According to HSE06 hybrid DFT, the O interstitial at the a-SiO2/a-InGaZnO4 interface, structural model 2 (1.1 Å into the amorphous SiO2 from interface 2, bonded to 1 In + 1 O at charge +1, bonded to 3 In at charge -2) (remark: one site in one model; the defect moves or rebonds away from this site; its depth differs with its charge; this method missed its lab check) has a (+1/0) charge transition level above the a-InGaZnO4 VBM of 1.22 eV, an E_c − E(+1/0), amorphous InGaZnO4 of 1.40 eV, a (+1/0) charge transition level above the a-SiO2 VBM of 1.96 eV and an E_c − E(+1/0), amorphous SiO2 of 5.51 eV.